Computed values

Formula & Space group & System & Method & Remark & Result & expt. \\
\hline
BaZrAs2O8 & C2/m & - & SevenNet-l3i5+D3(BJ) (machine-learned potential) & - & heat of formation -2.19 eV/atom & - \\
GaAs & No. 194 & - & PBEsol & - & electronic DOS in a window of about ±0.2 eV centered on the Fermi energy 0.422 states/eV per atom; average Fermi velocity 9.053 10⁵ m/s; E − E$_{ZB}$ 298.6 meV per atom & - \\
NaSr$_2$InBr$_6$ & No. 146 & - & MACE-MPA-0 (machine-learned potential) & - & compression modulus 18 GPa & - \\
B4 MgSe & - & - & HSE06+BSE & - & 589 nm refractive index with excitonic contributions included 2.438 & MgSe (rock salt, Fm-3m): refractive index 2.44 (at 589 nm) \\
Al5PAsSb3 & R3m & - & v2-sregTM & - & orientationally averaged effective hole mass (harmonic average) 0.253 m₀ & - \\
HfNbInAl & P4mm & - & PBEsol & - & resistivity–mean free path product in the basal plane 13.80 10⁻¹⁶ Ω m²; ν$_{VRH}$ 0.289; polycrystalline longitudinal sound velocity 4.780 km/s; transverse wave speed c$_T$ in a polycrystalline solid 2.605 km/s; θ$_D$ from the mean sound velocity 326.7 K & - \\
TiMo$_3$S$_4$Te$_4$ & No. 156 & +0.5% uniaxial strain parallel to [11$\bar{2}$0] & r²SCAN+D3(BJ) & - & V/N 21.8 Å³ per atom & - \\
V$_3$W$_5$ & No. 123 & lattice fixed to that of Ta$_3$W$_5$ & HSE06 & - & electronic DOS in a window of about ±0.2 eV centered on the Fermi energy 0.554 states/eV per atom & - \\
Hg$_4$SnSe$_5$ & No. 139 & - & mBEEF & - & V/N 24.3 Å³ per atom & - \\
YAuS$_2$ & No. 166 & - & r²SCAN & - & V/N 26.7 Å³ per atom & - \\
ordered Sn$_{0.5}$Ge$_{0.5}$Se$_2$ & No. 12 & ε$_{biax}$ = +1.5% in the (100) plane & optB88-vdW & - & V/N 25.7 Å³ per atom & - \\
ordered Ge$_{0.6}$Si$_{0.4}$ & No. 166 & ε$_{biax}$ = +4.5% in the (0001) plane & CAM-B3LYP & - & calculated direct band gap 2.782 eV; strain energy per atom 54.18 meV per atom; average of the two in-plane principal stresses (tension taken as positive) 8.210 GPa & - \\
Sr$_4$SiGeO$_8$ & No. 22 & shear strain of +0.75% between the [100] and [001] directions & rigid-ion Morse (force field) & without LO-TO splitting & highest-frequency Γ mode without LO–TO splitting 880 cm^-1 & - \\
ordered AlP$_{0.8}$Sb$_{0.2}$ & No. 82 & ε$_{biax}$ = -3% in the (001) plane & PBEsol & - & strain energy per atom 15.17 meV per atom; average of the two in-plane principal stresses (tension taken as positive) -3.778 GPa & - \\
Hg$_3$SSe$_2$ & No. 156 & at 8 gigapascals & PET-OMat-S (machine-learned potential) & without LO-TO splitting & highest-frequency Γ mode without LO–TO splitting 305 cm^-1 & - \\
Ba$_3$Sr$_2$N$_2$S$_2$ & No. 8 & - & SevenNet-0+D3(BJ) (machine-learned potential) & - & heat of formation -1.24 eV/atom & - \\